Task: estimate the r²SCAN result for K2GeTe3O12 (R-3m, no. 166).
Answer: mean net atomic charge of K from Bader analysis 0.91 e, mean net atomic charge of Ge from Bader analysis 2.63 e, mean net atomic charge of Te from Bader analysis 3.51 e and mean net atomic charge of O from Bader analysis -1.25 e

Task: estimate the r²SCAN result for Ni3AuAl2 (P4/mmm).
Answer: mean net atomic charge of Ni from Bader analysis -1.15 e, mean net atomic charge of Au from Bader analysis -0.40 e and mean net atomic charge of Al from Bader analysis 1.92 e

Q: What does r²SCAN+rVV10 give for RbPdHBr6 (P-1)?
A: The mean net atomic charge of Rb from Bader analysis is 0.87 e, the mean net atomic charge of Pd from Bader analysis is 0.69 e, the mean net atomic charge of H from Bader analysis is 0.28 e and the mean net atomic charge of Br from Bader analysis is -0.31 e.

Q: What does r²SCAN+U+rVV10 give for the cesium silver chromium bromide Cs2AgCrBr6 (Fm-3m, no. 225)?
A: The mean net atomic charge of Cs from Bader analysis is 0.85 e, the mean net atomic charge of Ag from Bader analysis is 0.60 e, the mean net atomic charge of Cr from Bader analysis is 1.48 e and the mean net atomic charge of Br from Bader analysis is -0.63 e.

Q: What does r²SCAN give for intermetallic LaPd6Al (P4/mmm, no. 123)?
A: The mean net atomic charge of La from Bader analysis is 1.47 e, the mean net atomic charge of Pd from Bader analysis is -0.52 e and the mean net atomic charge of Al from Bader analysis is 1.68 e.

Task: estimate the r²SCAN result for Ba3Ir2O7 (I4/mmm).
Answer: mean net atomic charge of Ba from Bader analysis 1.57 e, mean net atomic charge of Ir from Bader analysis 1.76 e and mean net atomic charge of O from Bader analysis -1.17 e

Task: estimate the r²SCAN+rVV10 result for the thallium bismuth mercury telluride TlBiHgTe3 (Cmcm, no. 63).
Answer: mean net atomic charge of Tl from Bader analysis 0.51 e, mean net atomic charge of Bi from Bader analysis 0.84 e, mean net atomic charge of Hg from Bader analysis 0.07 e and mean net atomic charge of Te from Bader analysis -0.47 e

Q: What does r²SCAN give for the yttrium aluminum silicide Y4AlSi3 (Pmm2, no. 25)?
A: The mean net atomic charge of Y from Bader analysis is 1.51 e, the mean net atomic charge of Al from Bader analysis is -0.54 e and the mean net atomic charge of Si from Bader analysis is -1.83 e.

Task: estimate the r²SCAN result for SrInF5 (C2/c).
Answer: mean net atomic charge of Sr from Bader analysis 1.75 e, mean net atomic charge of In from Bader analysis 2.21 e and mean net atomic charge of F from Bader analysis -0.79 e

Task: estimate the r²SCAN result for Sr2AgIn7 (P-4m2).
Answer: mean net atomic charge of Sr from Bader analysis 1.41 e, mean net atomic charge of Ag from Bader analysis -0.52 e and mean net atomic charge of In from Bader analysis -0.33 e

Q: What does r²SCAN give for RbAg5F8 (C2/m)?
A: The mean net atomic charge of Rb from Bader analysis is 0.92 e, the mean net atomic charge of Ag from Bader analysis is 0.95 e and the mean net atomic charge of F from Bader analysis is -0.71 e.

Task: estimate the r²SCAN+rVV10 result for the yttrium gallium iodide YGaI (P-3m1, no. 164).
Answer: mean net atomic charge of Y from Bader analysis 1.71 e, mean net atomic charge of Ga from Bader analysis -0.99 e and mean net atomic charge of I from Bader analysis -0.72 e

Task: estimate the r²SCAN+rVV10 result for the barium gold tin selenide BaAu2SnSe4 (I222, no. 23).
Answer: mean net atomic charge of Ba from Bader analysis 1.53 e, mean net atomic charge of Au from Bader analysis -0.05 e, mean net atomic charge of Sn from Bader analysis 1.26 e and mean net atomic charge of Se from Bader analysis -0.67 e

Task: estimate the r²SCAN+rVV10 result for Pb2Cu(OH)2Cl3 (I41/acd, no. 142).
Answer: mean net atomic charge of Pb from Bader analysis 1.40 e, mean net atomic charge of Cu from Bader analysis 0.62 e, mean net atomic charge of O from Bader analysis -1.24 e, mean net atomic charge of H from Bader analysis 0.58 e and mean net atomic charge of Cl from Bader analysis -0.70 e

Q: What does r²SCAN+rVV10 give for Rb4SiTe4 (P42/nmc, no. 137)?
A: The mean net atomic charge of Rb from Bader analysis is 0.79 e, the mean net atomic charge of Si from Bader analysis is 0.91 e and the mean net atomic charge of Te from Bader analysis is -1.01 e.

Task: estimate the r²SCAN result for La3Cu2Al7 (R-3m).
Answer: mean net atomic charge of La from Bader analysis 1.18 e, mean net atomic charge of Cu from Bader analysis -1.58 e and mean net atomic charge of Al from Bader analysis -0.05 e

Q: What does r²SCAN+U give for the yttrium silver nickel fluoride YAgNiF6 (P-31c, no. 163)?
A: The mean net atomic charge of Ag from Bader analysis is 0.82 e, the mean net atomic charge of Y from Bader analysis is 2.39 e, the mean net atomic charge of Ni from Bader analysis is 1.48 e and the mean net atomic charge of F from Bader analysis is -0.78 e.

Q: What does r²SCAN give for Cs2LiFe(CN)6 (Fm-3m, no. 225)?
A: The mean net atomic charge of Cs from Bader analysis is 0.92 e, the mean net atomic charge of Li from Bader analysis is 0.92 e, the mean net atomic charge of Fe from Bader analysis is 1.21 e, the mean net atomic charge of C from Bader analysis is 0.79 e and the mean net atomic charge of N from Bader analysis is -1.45 e.

Q: What does r²SCAN+rVV10 give for RbIn5Br6 (C2/m)?
A: The mean net atomic charge of Rb from Bader analysis is 0.84 e, the mean net atomic charge of In from Bader analysis is 0.71 e and the mean net atomic charge of Br from Bader analysis is -0.73 e.

Task: estimate the r²SCAN result for the lanthanum platinum gold antimonide La2Pt3AuSb4 (P-4m2, no. 115).
Answer: mean net atomic charge of La from Bader analysis 1.65 e, mean net atomic charge of Pt from Bader analysis -1.16 e, mean net atomic charge of Au from Bader analysis -0.79 e and mean net atomic charge of Sb from Bader analysis 0.25 e

Task: estimate the r²SCAN result for the zinc scandium aluminum sulfide ZnScAlS4 (Imma, no. 74).
Answer: mean net atomic charge of Zn from Bader analysis 1.01 e, mean net atomic charge of Sc from Bader analysis 1.88 e, mean net atomic charge of Al from Bader analysis 2.36 e and mean net atomic charge of S from Bader analysis -1.31 e

Q: What does r²SCAN give for the sodium mercury sulfide Na2Hg3S4 (Pbca, no. 61)?
A: The mean net atomic charge of Na from Bader analysis is 0.87 e, the mean net atomic charge of Hg from Bader analysis is 0.51 e and the mean net atomic charge of S from Bader analysis is -0.82 e.

Task: estimate the r²SCAN+rVV10 result for C30H12F6N2O2S4 (P-1, no. 2).
Answer: mean net atomic charge of C from Bader analysis 0.22 e, mean net atomic charge of H from Bader analysis 0.10 e, mean net atomic charge of O from Bader analysis -1.17 e, mean net atomic charge of N from Bader analysis -1.26 e, mean net atomic charge of S from Bader analysis 0.30 e and mean net atomic charge of F from Bader analysis -0.68 e

Task: estimate the r²SCAN result for RuIrZn (I4mm).
Answer: mean net atomic charge of Ru from Bader analysis 0.03 e, mean net atomic charge of Ir from Bader analysis -0.39 e and mean net atomic charge of Zn from Bader analysis 0.36 e

Task: estimate the r²SCAN+rVV10 result for the uranium tin selenide USnSe3 (P21/m, no. 11).
Answer: mean net atomic charge of U from Bader analysis 1.94 e, mean net atomic charge of Sn from Bader analysis 0.94 e and mean net atomic charge of Se from Bader analysis -0.96 e

Q: What does r²SCAN give for the zirconium cobalt arsenide ZrCoAs (Pnma, no. 62)?
A: The mean net atomic charge of Zr from Bader analysis is 1.52 e, the mean net atomic charge of Co from Bader analysis is -0.30 e and the mean net atomic charge of As from Bader analysis is -1.22 e.

Task: estimate the r²SCAN result for Ag6SF5 (C2/m, no. 12).
Answer: mean net atomic charge of Ag from Bader analysis 0.72 e, mean net atomic charge of S from Bader analysis -0.57 e and mean net atomic charge of F from Bader analysis -0.75 e

Q: What does r²SCAN+rVV10 give for C14H10Cl2Fe2O4Si (C2/c)?
A: The mean net atomic charge of Fe from Bader analysis is 0.62 e, the mean net atomic charge of H from Bader analysis is 0.11 e, the mean net atomic charge of Si from Bader analysis is 1.55 e, the mean net atomic charge of C from Bader analysis is 0.18 e, the mean net atomic charge of O from Bader analysis is -1.21 e and the mean net atomic charge of Cl from Bader analysis is -0.78 e.

Q: What does r²SCAN give for K2AlH4F (P4/mmm, no. 123)?
A: The mean net atomic charge of K from Bader analysis is 0.84 e, the mean net atomic charge of Al from Bader analysis is 2.44 e, the mean net atomic charge of H from Bader analysis is -0.79 e and the mean net atomic charge of F from Bader analysis is -0.96 e.

Q: What does r²SCAN give for intermetallic CaAgSn3 (Cmmm, no. 65)?
A: The mean net atomic charge of Ca from Bader analysis is 1.43 e, the mean net atomic charge of Ag from Bader analysis is -0.63 e and the mean net atomic charge of Sn from Bader analysis is -0.27 e.

Q: What does r²SCAN give for intermetallic La8PdAu2 (C2/m, no. 12)?
A: The mean net atomic charge of La from Bader analysis is 0.78 e, the mean net atomic charge of Pd from Bader analysis is -2.02 e and the mean net atomic charge of Au from Bader analysis is -2.10 e.

Q: What does r²SCAN give for CaAsO3 (P1, no. 1)?
A: The mean net atomic charge of Ca from Bader analysis is 1.65 e, the mean net atomic charge of As from Bader analysis is 2.23 e and the mean net atomic charge of O from Bader analysis is -1.29 e.